r²SCAN+rVV10 gives Pt2Se [P21/m] a volumetric mass density of 14.31 g/cm3, an E_compound − E_competing phases of 81 meV atom⁻¹, a crystal binding energy relative to isolated atoms of 5.17 eV/atom and an electronic DOS g(EF) of 0.76 per eV per atom.